DFT results

Formula  Case  Theory  Remark  Electron affinity (EA) [eV]
SnBiInTe4  atomically thin sheet, +1.5% biaxial strain in its plane  LDA  doubtful  4.78
gallium(II) selenide (GaSe)  atomically thin sheet, -0.5% uniaxial strain along a shortest lattice vector  HSE06@PBE  -  3.65
BaSiCS  atomically thin sheet, on the lattice of PbSiCS  WC  doubtful  4.54
arsenic (As)  atomically thin sheet  HSE06  -  3.59
CaZnCl4  sheet  HSEsol  -  3.19
SnGeSe2  sheet, +2% uniaxial strain along a shortest lattice vector  LDA  doubtful  3.87
GeBi2SeTe3  sheet  HSE06@PBE  doubtful  4.19
HfTiS2Se2  atomically thin sheet, +0.5% uniaxial strain along a shortest lattice vector  HSE06  -  5.14
SnCdS2  atomically thin sheet  vdW-DF-cx  doubtful  4.08
AsSbSeTe2  sheet, +6% biaxial strain in its plane  PBEsol  -  5.17
PbSnCl4  atomically thin sheet, +2% uniaxial strain along a shortest lattice vector  PBE  -  4.37
Sn2PtS4Se2  atomically thin sheet, +0.8% biaxial strain in its plane  PBEsol  -  4.84
gallium(II) telluride (GaTe)  atomically thin sheet  rSCAN  -  3.75
CdPb5O6  atomically thin sheet, +1% uniaxial strain in its plane, at right angles to a shortest lattice vector  PBEsol  doubtful  2.28
GeBiSbTe4  sheet, +2.4% biaxial strain in its plane  HSE06  doubtful  5.30
AuBr  sheet  r2SCAN  -  3.29
indium monosulfide (InS)  atomically thin sheet  PBEsol  -  4.49
ordered AlSe0.5S0.5  atomically thin sheet, on the lattice of Ga2SeS  PBEsol  -  4.07
In2SbI  atomically thin sheet  r2SCAN  doubtful  2.63
Sb2STe2  atomically thin sheet  r2SCAN+D3(BJ)  doubtful  3.98
ZrTi2S6  sheet  r2SCAN+rVV10  -  5.70
BiSbS3  atomically thin sheet  PBE  doubtful  5.23
SnGeSSe  atomically thin sheet, +2% uniaxial strain along a shortest lattice vector  WC  -  3.77
ordered GaSe0.5S0.5  atomically thin sheet, +2% biaxial strain in its plane  vdW-DF-cx  doubtful  4.34